Calculated properties

AgCo2InTe6 (R-3m) by r2SCAN+rVV10 → E_f -0.10 eV/atom
WMo2N3 (C2/m) by r2SCAN → E_f -0.52 eV/atom